Simulation summary

compound, space group, system, functional, computed minimum direct band gap [eV], ΔE vs. the undeformed cell [meV atom⁻¹], τ_shear [GPa]
ReMoVSe5Te, Cm, +3.6% shear strain between [010] and [100], HSE06+D3, 1.359, 2.351, 1.000